Simulation summary

DFT (PBEsol) gives tungsten phosphide (#187) a bulk modulus of 258 GPa. MACE-MPA-0 (machine-learned potential) predicts that CsSnI2Br perovskite (#123) has a bulk modulus of 18 GPa. r2SCAN+D3(BJ)-ATM gives diindium tritelluride (#12) (remark: doubtful: it includes the strain energy of another functional's geometry) an energy relative to the R-3m structure of 59.58 meV/atom. DFT (PBE) predicts that HfTi3N4 (Cmmm) has a calculated band gap of 0.00 eV. DFT (PBE) gives Au2NiAg (#216) (pressure: 10 GPa) (remark: doubtful) a density of states within about 0.2 eV of the Fermi level of 0.475 states/eV per atom. MACE-MPA-0 (machine-learned potential) gives ordered NiGe0.25Si0.75 (#4) a volume of 12.5 Å³ per atom. DFT (PBE) predicts that ordered Ta0.5Nb0.5Sb (#44) has a lowest optical phonon at the zone centre (negative if imaginary) of 100.8 cm⁻¹. PET-OMat-S (machine-learned potential) gives MnCoNi6 (P4/mmm) (-3% uniaxial strain along [110], other dimensions held) an energy relative to the unstrained cell of 11.23 meV/atom and a uniaxial stress, positive in tension of -11.48 GPa. DFT (PBEsol) predicts that TaNbSe5 (#107) (pressure: 2 GPa) has a lattice constant a of 6.762 Å, a lattice constant c of 11.36 Å, a density of 4.274 g/cm³, a mean distance to the nearest neighbour of 2.398 Å, a shortest distance from Nb to its first shell of neighbours of 2.352 Å and a longest distance from Nb to its first shell of neighbours of 2.444 Å. GW (G0W0 from PBE) predicts that ordered Hf0.5Zr0.5S2 (#164) ((0001) plane strained biaxially by +0.8%) has a calculated band gap of 1.60 eV. DFT (PBEsol) predicts that ordered Cd0.5Zn0.5Se0.5Te0.5 (#160) (uniaxial [1-100] strain of +1.5%) (remark: without LO-TO splitting) has a highest zone-center phonon of 206 cm⁻¹. PBE+D3(BJ) gives PbGeCS (P3m1) (-1.5% biaxial strain in the (0001) plane) a calculated band gap of 0.00 eV.